DFT results

Ru on Nb's site at the 1/2⟨111⟩ 71° mixed dislocation in Nb in Im-3m (Burgers vector 1/2⟨111⟩, line along ⟨111⟩, glide plane (110), one defect per 8.5 Å of line) was studied in PBEsol, where its distance between Ru and its closest neighboring atom at the core equals 2.49 Å, its q_Löwdin(Ru) at the dislocation core equals 0.15 e, its distance of the lowest-energy site from the dislocation core centre equals 1.5 Å and its excess Voronoi volume of the lowest-energy site, evaluated in the undecorated dislocation core equals -4.1 %. the aqueous scission of the silicon–germanium bond in SiH(GeH$_3$)$_2$-GeH$_3$ (a molecular model for SiGe) by HF in the presence of H$_3$O⁺ (explicit solvation by 3 extra waters, 1 molar etchant in preassociated form, direct channel, not via an adduct) was studied in ωB97M-V/C-PCM//B3LYP-D4 (remark: this method missed its lab check), where its free energy of the pre-reaction complex with respect to the isolated reactants at 25 °C equals 50.6 kJ/mol, its free-energy barrier from the separated reactants at 25 °C for forming Si–F and breaking Si–Ge with 3 H transfers equals 167.8 kJ/mol and its free energy of the product complex with respect to the isolated reactants at 25 °C equals -15.6 kJ/mol. Within DD-r2SCAN, interstitial H next to interstitial H in beta-Si3N4 in P63/m (net spin 1 μB at charge -1 and 0 μB at charge -2, in a metastable form at charge -2) (remark: one charge is never the lowest (negative U); a lower electronic state was found; the pair isn't bound at some charges; such values missed their lab check) is found to have a Franck-Condon photoionization energy for electron release from charge -2 of 2.96 eV and a photon energy of vertical emission on hole capture at charge -2, if radiative of 3.99 eV. A defect pair of sulfur replacing oxygen and zirconium replacing silicon ($\mathrm{S_{O}}$–$\mathrm{Zr_{Si}}$) in alpha-quartz SiO$_2$ (charge -1, spin 1/2, about C1 symmetry, nucleus: O with 2 Si at 1.61 to 1.62 Å, 3.49 Å from the atom with the most spin) was studied in HSE06, where its isotropic ¹⁷O HFCC equals -11.5 MHz, its anisotropic part b of the ¹⁷O hyperfine interaction (A∥ = a$_{iso}$ + 2b) equals -0.83 MHz, its ¹⁷O quadrupole coupling constant equals -5.50 MHz, its quadrupole asymmetry parameter equals 0.22, its Voronoi spin population of the atom equals 0.025 electrons and its site-projected net spin of s character (PAW sphere) equals 0.001 electrons. Within r2SCAN on HSE06 geometries, a ruthenium interstitial ($\mathrm{Ru_{i}}$) in sapphire (Al$_2$O$_3$) (charge +1, spin 1/2, about Ci symmetry, nucleus: Al with 6 O at 1.82 to 1.99 Å, 3.73 Å from the atom with the most spin, mean of 2 alike) is found to have a ²⁷Al nuclear quadrupole coupling constant (NQCC) of -5.38 MHz and a Voronoi spin population of the atom of 0.004 electrons. Within RPBE on rescaled r2SCAN geometries, a suspended (001)-oriented film, 3.12 nm in thickness, of tetragonal WSi$_2$ in No. 139 (24 atomic layers thick, Si surface and W subsurface layers on each side, 1.29 Å apart before relaxation) (remark: not checked against measurements) is found to have an energy per atom relative to the bulk crystal at 0 K of 0.129 eV per atom and an excess energy per unit nominal surface area at 0 K of 2.36 J/m². The band of the antisymmetric Si-Cl stretch of Cl bonded to Si (2 modes per cell) at the reacting site after the step SiHCl3(g) → SiCl3* + H* (at the two atoms of one dimer (bare Ge and bare Ge)) on adsorbate-free Si(001)-(2x1) (2.4 nm² per periodic cell) was studied in r2SCAN+rVV10 (remark: the product may have lower forms), where its intensity-weighted mean harmonic frequency equals 567 cm⁻¹ and its ν̃_harm with H replaced by ²H equals 567 cm⁻¹. Within HISS, a near-interface Si-O bond (regular, non-defective) in the SiO$_2$/GaN(1$\bar{1}$00) stack (1.3 Å into the amorphous SiO2 from interface 1, total charge 0, reaction: among the atoms of Si-O + a free H atom, a step that forms O-H) (remark: one path at one site in one model; a more direct path may be much lower; not checked against measurements) is found to have a forward barrier height of 1.39 eV. Within HSE06, a defect pair of titanium replacing aluminum and yttrium replacing aluminum ($\mathrm{Ti_{Al}}$–$\mathrm{Y_{Al}}$) in AlN (charge 0, spin 1/2, about Cs symmetry, nucleus: Al with 4 N at 1.88 to 1.92 Å, 2.99 Å from the atom with the most spin) is found to have a ²⁷Al nuclear quadrupole coupling constant (NQCC) of 2.73 MHz, a quadrupole asymmetry parameter of 0.88, a Voronoi spin population of the atom of 0.007 electrons, a site-projected net spin of s character (PAW sphere) of 0.002 electrons, an integrated p spin density inside the atomic PAW sphere of 0.001 electrons and an integrated d spin density inside the atomic PAW sphere of 0.002 electrons. the aqueous cleavage of the Si-Si bond of SiH2(NH2)-SiH3 (a cluster model of silicon-rich nitride) by F⁻ (1 M etchant, 3 more waters treated explicitly, associative channel) was studied in B3LYP-D4/C-PCM (remark: this method missed its lab check), where its Gibbs free energy increase at 25 °C between the two points that define the ωB97M-V barrier equals 85.9 kJ/mol. the TiN(100) surface with one Ti atom 0.2 Å below it replaced by Hf was studied in RPBE on rescaled rev-vdW-DF2 geometries (remark: the same calculation in rev-vdW-DF2 missed its lab check on pure metals), where its E$_f$(Hf_Ti) with respect to solid Hf and Ti equals -0.26 eV and its segregation energy relative to the equivalent site 4.2 Å below the surface (negative if this site is favored) equals -0.45 eV. Within r2SCAN+rVV10, the band of the O-H stretch of hydrogen-bonded OH bonded to Ga (one mode per cell) at the reacting site before the step O-ZrCl3* + H2O → O-ZrCl2(OH)* + HCl (earlier: ZrCl4 binds at O-H and loses Cl as HCl) on amorphous InGaZnO$_4$ slab bearing 6.9 OH per square nanometer of surface (1.2 nm² per periodic cell) (remark: such values missed their lab check in r2SCAN+rVV10; one small patch, and a learned potential made the glass; other bonds also changed, which the equation doesn't show) is found to have a harmonic vibrational frequency of 3652 cm⁻¹ and a ν̃_harm with H replaced by ²H of 2659 cm⁻¹. The C–vacancy complex in hexagonal Os in No. 194 (C coordinated by 5 Os, vacancy formation energy included, C referenced to diamond) was studied in RPBE on rescaled r2SCAN geometries (remark: not checked against measurements), where its dissolution energy neglecting zero-point vibrations equals 4.35 eV. An In atom (bonded to 6 O; 3.89 Å from the defect) at an O vacancy holding two H (charge 0; as two H on metals; the missing O was bonded to 3 In and 1 Ga; nearest metals Ga at 2.1 Å, In at 2.2 Å, In at 2.2 Å, In at 2.3 Å and In at 3.6 Å) in a-In-Ga-O (cation ratio In:Ga = 3:1) was studied in r²SCAN (remark: such values missed their lab check, which had only other elements; a learned potential made the glass), where its ¹¹⁵In quadrupole coupling C_Q (eQV_zz/h) equals 101 MHz and its η (EFG) equals 0.14. Within r2SCAN+rVV10//rev-vdW-DF2, SiCl$_2$(CH$_3$)$_2$(ads) → SiCl$_2$CH$_3$(ads) + CH$_3$(ads) on Ni(111) (remark: not checked against measurements) is found to have a ΔE$_{rxn}$ (species adsorbed separately) of -0.88 eV. Within PBEsol, the band of the Mo-O stretch of O bonded to two Cu and Mo (one mode per cell) at the reacting site after the step MoO2Cl2 → MoO2Cl* + Cl* on bare Cu(100) surface (1.0 nm² per periodic cell) (remark: the product may have lower forms) is found to have a mean internuclear distance r of the bonds taking part in the stretch of 1.789 Å.